DFT results

adsorbate-free GaN(10-10), reaction AlCl3(g) → AlCl2* + Cl* (dissociative adsorption; AlCl2 goes to the Ga atom and Cl to the N atom) at two bonded surface atoms (bare Ga and bare N), A = 1.32 nm² per surface cell | r2SCAN+rVV10 | QTAIM (Bader) charge of the reacting Ga atom at the transition state 0.68 e | QTAIM (Bader) charge of the reacting N atom at the transition state -1.27 e | QTAIM (Bader) charge of the reacting Al atom at the transition state 2.33 e | QTAIM (Bader) charge of the reacting Cl atom at the transition state -0.23 e